Calculated properties

With r²SCAN, we obtain for Co<sub>3</sub>B<sub>2</sub> in P2<sub>1</sub>/c, #14 a ρ<sub>calc</sub> of 7.95 g/cm³, an E<sub>hull</sub> (compound itself excluded from the hull) of 36 meV per atom, a cohesive energy per atom of 5.51 eV atom⁻¹ and a N(E<sub>F</sub>) of 0.32 per eV per atom.
Calculations on CoBe3O in P-4m2 with r²SCAN yield a cell volume per atom of 8 Å3/atom.
Calculations on Nb<sub>6</sub>BiSb (100) in Pm-3, #200 with r²SCAN yield an E<sub>surf</sub> of 2.0 J m⁻².
With r²SCAN, we obtain for ScCr<sub>2</sub>Zn in C2, #5 a magnetization M of 0.0 Bohr magnetons per atom.
With r²SCAN+U, we obtain for Ni<sub>2</sub>Ga<sub>2</sub>O<sub>5</sub> in Pmma, #51 a ρ<sub>calc</sub> of 6.21 g/cm³ and an E<sub>hull</sub> (compound itself excluded from the hull) of 25 meV per atom.
Calculations on EuPtTiTe<sub>5</sub> in Cmmm, #65 with r²SCAN (remark: the magnetic order is undecided) yield a magnetization M of 0.0 Bohr magnetons per atom.
Calculations on Ba<sub>2</sub>PtSiO<sub>6</sub> in P2<sub>1</sub>, #4 with r²SCAN yield a calculated minimum direct energy gap of 2.45 eV.
With HSE, we obtain for Y<sub>3</sub>HfO(OH)<sub>11</sub> in P1, #1 a calculated bandgap energy of 5.2 eV.
Calculations on SrZr<sub>2</sub>O<sub>5</sub> in Pna2<sub>1</sub>, #33 with r²SCAN yield a ρ<sub>calc</sub> of 5.84 g/cm³, an E<sub>hull</sub> (compound itself excluded from the hull) of 203 meV per atom and a cohesive energy per atom of 6.87 eV atom⁻¹.
With r²SCAN, we obtain for OsGaAl in Fdd2, #43 a magnetization M of 0.0 Bohr magnetons per atom.
With the RPA on a reaction (on r²SCAN's orbitals), we obtain for Mn<sub>2</sub>RhPt in Pmmm, #47 (reaction: release_Mn) a reaction energy for release of solid Mn (RPA) of 0.71 eV per Mn atom.
With r²SCAN, we obtain for FeIr<sub>3</sub>Al<sub>2</sub> in P-3m1, #164 a cell volume per atom of 13 Å3/atom.
With diffusion Monte Carlo on cohesion (with LDA's fixed nodes), we obtain for P<sub>2</sub>Se<sub>3</sub> in P2<sub>1</sub>/c, #14 an E<sub>coh</sub> (DMC) of 2.93 eV atom⁻¹.
Calculations on CdSnAs<sub>2</sub> (120) in Pna2<sub>1</sub>, #33 with r²SCAN+rVV10 yield an E<sub>surf</sub> of 0.6 J m⁻².
Calculations on Ca<sub>2</sub>Cu<sub>2</sub>Te<sub>3</sub> in C2/m, #12 (treated as non-magnetic) with r²SCAN yield a cell volume per atom of 27 Å3/atom.
With r²SCAN, we obtain for K<sub>2</sub>Nb<sub>4</sub>O<sub>11</sub> in P1, #1 a shear modulus of 58 GPa and a Young's modulus of 153 GPa.